Q: What does r²SCAN+rVV10 give for BaAg2Se2 (I41/amd)?
A: The mean Bader atomic volume of silver is 26.2 Å³, the mean Bader atomic volume of barium is 26.8 Å³ and the mean Bader atomic volume of selenium is 32.4 Å³.

Task: estimate the r²SCAN+rVV10 result for α-Pb2BiVO6.
Answer: mean Bader atomic volume of lead 22.1 Å³, mean Bader atomic volume of bismuth 19.2 Å³, mean Bader atomic volume of vanadium 7.5 Å³ and mean Bader atomic volume of oxygen 14.9 Å³

Q: What does DFT (r2SCAN) give for Sc3MnRu4 (P4/mmm)?
A: The mean Bader atomic volume of scandium is 9.9 Å³, the mean Bader atomic volume of manganese is 10.9 Å³ and the mean Bader atomic volume of ruthenium is 21.0 Å³.

Task: estimate the r²SCAN+rVV10 result for KHC2O4 (P21/c).
Answer: mean Bader atomic volume of potassium 19.5 Å³, mean Bader atomic volume of hydrogen 1.3 Å³, mean Bader atomic volume of carbon 4.9 Å³ and mean Bader atomic volume of oxygen 16.4 Å³

Task: estimate the r²SCAN+rVV10 result for RbBiSn2Cl8 (P-1).
Answer: mean Bader atomic volume of rubidium 28.4 Å³, mean Bader atomic volume of bismuth 20.6 Å³, mean Bader atomic volume of tin 26.1 Å³ and mean Bader atomic volume of chlorine 32.8 Å³

Q: What does DFT (r2SCAN) give for KNa5Be8O11 (P-1)?
A: The mean Bader atomic volume of potassium is 18.2 Å³, the mean Bader atomic volume of sodium is 8.6 Å³, the mean Bader atomic volume of beryllium is 1.5 Å³ and the mean Bader atomic volume of oxygen is 17.3 Å³.

Task: estimate the DFT (r2SCAN) result for NbW2B4 (Immm).
Answer: mean Bader atomic volume of niobium 10.9 Å³, mean Bader atomic volume of tungsten 13.0 Å³ and mean Bader atomic volume of boron 8.0 Å³

Task: estimate the DFT (r2SCAN) result for Sr5Mg4In4 (I4/m).
Answer: mean Bader atomic volume of strontium 25.5 Å³, mean Bader atomic volume of magnesium 13.4 Å³ and mean Bader atomic volume of indium 58.8 Å³

Task: estimate the DFT (r2SCAN) result for SrNb4O6 (P4/mmm).
Answer: mean Bader atomic volume of strontium 17.0 Å³, mean Bader atomic volume of niobium 12.4 Å³ and mean Bader atomic volume of oxygen 12.4 Å³

Q: What does DFT (r2SCAN) give for PtAgAu2 (Cmmm)?
A: The mean Bader atomic volume of platinum is 17.5 Å³, the mean Bader atomic volume of silver is 14.8 Å³ and the mean Bader atomic volume of gold is 17.4 Å³.

Task: estimate the DFT (r2SCAN) result for Ta2WMo3 (Cmmm).
Answer: mean Bader atomic volume of tantalum 15.2 Å³, mean Bader atomic volume of tungsten 17.3 Å³ and mean Bader atomic volume of molybdenum 16.8 Å³

Q: What does r²SCAN+rVV10 give for TlSrAcBr6 (P-31c)?
A: The mean Bader atomic volume of thallium is 33.9 Å³, the mean Bader atomic volume of strontium is 19.6 Å³, the mean Bader atomic volume of actinium is 25.7 Å³ and the mean Bader atomic volume of bromine is 45.1 Å³.